Simulation summary

formula	case	theory	remark	result
an Al vacancy near the interface of pseudomorphic Al0.25Ga0.75N on GaN(0001)	4.2 Å into the Al0.25Ga0.75N from interface 1, the Ga face, (0001), of GaN against Al0.25Ga0.75N, at a site bonded to 4 N	HSE	one site in one model; a broken-symmetry spin state	net magnetic moment (spin only) in charge state +1 0.00 Bohr magnetons; d(N–N), shortest across the vacancy in the +1 charge state 3.55 Å; max. Hirshfeld spin per atom (N, q = +1) -0.76 Bohr magnetons
As vacancy near the pseudomorphic Al<sub>0.25</sub>Ga<sub>0.75</sub>As/GaAs(001) interface	3.5 Å into the GaAs from interface 1, at a site bonded to 4 Ga	HSE	one site in one model; the defect moves or rebonds away from this site	net magnetic moment (spin only) in charge state -3 0.00 Bohr magnetons; d(Ga–Ga), shortest across the vacancy in the -3 charge state 2.41 Å
an O vacancy with added 2 F near the interface of monoclinic HfO2(001) on amorphous SiO2	0.7 Å into the monoclinic HfO2 from interface 1	HSE	one site in one model	net magnetic moment (spin only) in charge state +2 0.00 Bohr magnetons
vacant O site near the interface of (001)-oriented monoclinic ZrO<sub>2</sub> on amorphous SiO<sub>2</sub>	2.6 Å into the monoclinic ZrO2 from interface 2, at a site bonded to 4 Zr	HSE	one site in one model	net magnetic moment (spin only) in charge state +2 0.00 Bohr magnetons; d(Zr–Zr), shortest across the vacancy in the +2 charge state 3.65 Å
Cu on Ga's site near the interface of amorphous Al2O3 on amorphous InGa3Zn2O8	0.4 Å into the amorphous InGa3Zn2O8 from interface 1, at a site bonded to 4 O	HSE	one site in one model	net magnetic moment (spin only) in charge state -1 1 Bohr magnetons; shortest bond length of the Cu atom, to O, charge state -1 1.925 Å; intrinsic atomic orbital (IAO) partial charge of Cu in charge state -1 1.34 e; max. Hirshfeld spin per atom (Cu, q = -1) 0.77 Bohr magnetons
a Zn vacancy with added H near the interface of amorphous Al2O3 on ZnO(11-20)	2.3 Å into the ZnO from interface 1	HSE	one site in one model	net magnetic moment (spin only) in charge state -1 0.00 Bohr magnetons; shortest bond length of the H atom, to O, charge state -1 0.976 Å; intrinsic atomic orbital (IAO) partial charge of H in charge state -1 0.40 e
H interstitial defect near the Si<sub>3</sub>N<sub>4</sub>–GaN(1-100) interface	2.2 Å into the GaN from interface 2, bonded to 1 N at charge +1, bonded to 3 Ga at charge -1	HSE	one site in one model	net magnetic moment (spin only) in charge state -1 0.00 Bohr magnetons; shortest bond length of the H atom, to Ga, charge state -1 1.773 Å; intrinsic atomic orbital (IAO) partial charge of H in charge state -1 -0.24 e
V_O–2F complex near the interface of a-HfO<sub>2</sub> on a-Al<sub>2</sub>O<sub>3</sub>	0.1 Å into the amorphous Al2O3 from interface 1	HSE	one site in one model; its depth differs with its charge	net magnetic moment (spin only) in charge state +2 0.00 Bohr magnetons
Si substituting for Al near the a-Al<sub>2</sub>O<sub>3</sub>/a-InGaZn<sub>4</sub>O<sub>7</sub> interface	0.5 Å into the amorphous Al2O3 from interface 1, at a site bonded to 5 O	HSE	one site in one model	net magnetic moment (spin only) in charge state +1 0.00 Bohr magnetons; shortest bond length of the Si atom, to O, charge state +1 1.638 Å; intrinsic atomic orbital (IAO) partial charge of Si in charge state +1 1.75 e
interstitial H near the interface of SiO2 on Si(001) (model 2)	1.4 Å into the Si from interface 1, bonded to 2 Si at charge +1, bonded to 1 Si at charge -1	HSE	one site in one model	net magnetic moment (spin only) in charge state -1 0.00 Bohr magnetons; shortest bond length of the H atom, to Si, charge state -1 1.484 Å; intrinsic atomic orbital (IAO) partial charge of H in charge state -1 -0.09 e
hydrogen interstitial near the heterointerface of an amorphous Y<sub>2</sub>O<sub>3</sub> film on amorphous SiO<sub>2</sub>	3.9 Å into the amorphous SiO2 from interface 1, bonded to 1 O at charge +1, bonded to 1 Si at charge -1	HSE	one site in one model; its depth differs with its charge	net magnetic moment (spin only) in charge state -1 0.00 Bohr magnetons; shortest bond length of the H atom, to Si, charge state -1 1.471 Å; intrinsic atomic orbital (IAO) partial charge of H in charge state -1 -0.20 e
Ge vacancy near the interface in a HfO<sub>2</sub>/SiO<sub>2</sub>/Si<sub>0.75</sub>Ge<sub>0.25</sub>(001) stack, Si<sub>0.75</sub>Ge<sub>0.25</sub> strained to Si	3.1 Å into the Si0.75Ge0.25 from interface 4, the lower (001) face of Si0.75Ge0.25 against SiO2, at a site bonded to 2 Ge + 2 Si	HSE	one site in one model	net magnetic moment (spin only) in charge state +2 0.00 Bohr magnetons; shortest Si-Ge distance across the vacancy in charge state +2 2.70 Å